Simulation summary

compound, space group, theory, result, expt.
trigonal CoCr3Te6, No. 163, DFT-r2SCAN, compression modulus 59 GPa, -
Pt3Se2, P-1, r²SCAN+rVV10, theoretical density 13.58 g/cm^3; energy above the convex hull of competing phases 9 meV/atom; cohesive energy (E_coh) 5.07 eV atom⁻¹; DOS at EF 0.34 per eV per atom, -
hexagonal Nb3As4, No. 194, r²SCAN+rVV10, net magnetization 0.0 μ_B/atom, -
trigonal Cu20Zn3Be7O40, No. 156, DFT-r2SCAN, compression modulus 188 GPa, -
monoclinic Cr2Se2IBr, No. 6, r²SCAN+rVV10, theoretical density 5.27 g/cm^3; energy above the convex hull of competing phases 24 meV/atom; cohesive energy (E_coh) 3.47 eV atom⁻¹, -
trigonal Os12Ir5B17, No. 156, DFT-r2SCAN, theoretical density 16.09 g/cm^3; energy above the convex hull of competing phases 30 meV/atom; cohesive energy (E_coh) 7.25 eV atom⁻¹; DOS at EF 0.29 per eV per atom, -
orthorhombic Pb2Fe2O5, No. 60, DFT-r2SCAN, theoretical density 5.91 g/cm^3; energy above the convex hull of competing phases 90 meV/atom; cohesive energy (E_coh) 4.64 eV atom⁻¹, "Pb2Fe2O5 (tetragonal): density 8180 kg/m³, or 8.18 g/cm³"
Co6CuP4, P-6m2, DFT-r2SCAN, compression modulus 228 GPa, -